Computed values

compound & symmetry & case & functional & remark & calculated band gap [eV] \\
\hline
monoclinic Si$_8$C$_3$Ge$_5$ & Cm & +2.4% (001) biaxial strain & GFN1-xTB (tight binding) & - & 0.00 \\
monoclinic AlGa$_2$SbAs$_2$ & Pm & - & DFT-PBE & doubtful: the gap is so narrow that the bands may be crossed or inverted & 0.03 \\